Bi$_2$Ba$_6$SbBr$_3$ (C2/m) by SevenNet-0 (machine-learned potential) -> speed of sound (shear waves, polycrystal) 1.737 km s⁻¹, Debye temperature from elastic constants 166.2 K
SiGe$_3$N$_4$O$_2$ (P1) by SevenNet-0 (machine-learned potential) -> speed of sound (shear waves, polycrystal) 3.851 km s⁻¹, Debye temperature from elastic constants 529.4 K
Al$_2$InMn (I4/mmm) by HSE06 -> speed of sound (shear waves, polycrystal) 2.413 km s⁻¹, Debye temperature from elastic constants 304.4 K
Zn$_7$Se$_2$S$_4$Te (Cm) by PET-OMAD-S (machine-learned potential) -> speed of sound (shear waves, polycrystal) 2.504 km s⁻¹, Debye temperature from elastic constants 300.9 K
Ga$_3$PtPd$_2$Zr$_3$Li$_3$ (Imm2) by PET-OMat-S+D3(BJ) (machine-learned potential) -> speed of sound (shear waves, polycrystal) 2.800 km s⁻¹, Debye temperature from elastic constants 374.5 K
Na$_3$Fr$_2$ICl$_4$ (Cm) by PET-MAD-S 1.6 (machine-learned potential) -> speed of sound (shear waves, polycrystal) 1.327 km s⁻¹, Debye temperature from elastic constants 136.9 K
TiCr2CN2 (P3m1) by PBEsol -> speed of sound (shear waves, polycrystal) 5.781 km s⁻¹, Debye temperature from elastic constants 936.6 K
Pt$_2$NbMn (P4/mmm) by HSE06 -> speed of sound (shear waves, polycrystal) 2.529 km s⁻¹, Debye temperature from elastic constants 336.7 K
Sn$_4$In$_2$Pd$_3$Ni$_3$ (Imm2) by PET-OMat-S (machine-learned potential) -> speed of sound (shear waves, polycrystal) 2.112 km s⁻¹, Debye temperature from elastic constants 263.2 K
Na3VS2Se2 (Fmm2) by PBEsol -> speed of sound (shear waves, polycrystal) 1.696 km s⁻¹, Debye temperature from elastic constants 200.4 K
NaZnCdGaO4 (I-4) by MACE-MPA-0 (machine-learned potential) -> speed of sound (shear waves, polycrystal) 2.513 km s⁻¹, Debye temperature from elastic constants 349.1 K
AgYSe$_2$ (C2/m) by PBEsol -> speed of sound (shear waves, polycrystal) 1.832 km s⁻¹, Debye temperature from elastic constants 209.3 K